compound, symmetry, case, theory, remark, magnetic moment per atom [μB per atom]
Al2FeMn, -, "(110) thin film, ca. 8 Å thick, outermost iron exchanged for cobalt", hybrid DFT (HSE06), -, 1.36
ordered Ni3In0.5Al0.5, P4/mmm, -, DFT (r2SCAN), -, 0.21
Pt4Ni2Fe3, Imm2, -, DFT (PBEsol), -, 1.26
Co2Ti, Pnma, -, DFT-LDA, -, 0.11
NbMnCoGa, -, "(110) film, about 10 Å thick", DFT (r2SCAN), -, 0.92
FeNi3(0001), P63/mmc, d_slab = 6.0 Å, hybrid DFT (HSE06), "doubtful: the run may have ended in a false, metastable or unconverged electronic or spin state", 1.37
V3NbTe8, R-3m, "nanosheet, 2-layer slab", BEEF-vdW, -, 0.33
Ga12Mn(001), Im-3, d_slab = 3.7 Å, DFT (PBEsol), -, 0.26
CrCo2Ge, Fm-3m, "(110) surface, 8.0 Å film", DFT (PBEsol), -, 0.67
Al2AgCo2, I4/mmm, -, BEEF-vdW, -, 0.46
CrAs2, C2/m, "(100) surface, 7.6 Å film", DFT (PBEsol), -, 0.29
V2Ga2O7(010), C2/m, d_slab = 4.3 Å, hybrid DFT (HSE06), -, 0.18
B19 AuTi martensite, -, -, HSE12s, -, 0.72
Cu3Ni3Co(11-20), R3m, d_slab = 6.2 Å, DFT (PBEsol), -, 0.54
Fe3Pt2Si2, C2/m, -, hybrid DFT (HSE06), doubtful: it relaxed to a cell whose proportions differ from the given one's by over 8%, 1.31
monoclinic NbDyO4(010), -, d_slab = 5.5 Å, DFT (PBEsol), -, 0.83
Co2AgCu, R-3m, -, DFT (r2SCAN), -, 0.92
Fe8Al3, R-3m, "(10-11) surface, 3.4 Å film", PBEsol+SOC, -, 1.76
Co8Fe4Si3Ge, Pm-3m, -, MS2, -, 1.45
ziesite (V2Cu2O7), -, -, hybrid DFT (HSE06), not the ground state, 0.18
GdCu, Pm-3m, "(110) surface, 7.3 Å film", hybrid DFT (HSE06), -, 3.92
ZnAuNi2, P4/mmm, -, WC, -, 0.13
LaYMo2O8, I-4m2, -, DFT (r2SCAN), -, 0.17
Ga2CoRu(110), Fm-3m, d_slab = 4.1 Å, r²SCAN+rVV10, -, 0.55
TlRuF6(11-20), R-3m, d_slab = 11.6 Å, DFT (PBEsol), -, 0.38
VZr3Te8, R-3m, "nanosheet, 1-layer", rVV10, -, 0.14
Mn3Si, Fm-3m, -, MS1, -, 0.75
MnCaF6(001), Fm-3m, d_slab = 12.1 Å, hybrid DFT (HSE06), -, 0.38
MnCuBaSe3, Cmcm, -, optB88-vdW, -, 0.68
PdCo, -, "(0001) thin film, ~8 Å thick ({111} of the parent cubic lattice), outermost Pd replaced by Ru", DFT (PBEsol), -, 0.96
Fe3Pt2Ni, C2/m, -, DFT (r2SCAN), -, 1.75
PtNi2Cu3, Cm, "(010) surface, 7.8 Å film", HSE03, -, 0.32